Simulation summary

| Formula | Space group | Method | Lowest zone-center optical phonon frequency (negative if imaginary) [cm⁻¹] |
|---|---|---|---|
| Pt2Ni2Cu5Al | C2 | SevenNet-l3i5 (machine-learned potential) | 67.21 |
| GdBiO4 | P2_1/c | DFT (r2SCAN) | 63.16 |
| BaSrPdGa | R3m | MACE-MPA-0 (machine-learned potential) | 55.96 |
| Ba2P | Fd-3m | DFT-PBEsol | 40.02 |